Computed values

Crystal	System	Method	Remark	Shortest N-Ni bond length between adsorbate and surface [Å]	Shortest O-Ni bond length between adsorbate and surface [Å]	Largest Δd(N-N) on adsorption [Å]	Largest-magnitude change in N-O bond length on adsorption (signed) [Å]
N2O adsorbed on bare Ni(111)	coverage 1.20 per nm², intact	r2SCAN+rVV10	at best metastable, as a reacted form is lower in r2SCAN+rVV10	1.84	1.93	0.178	0.160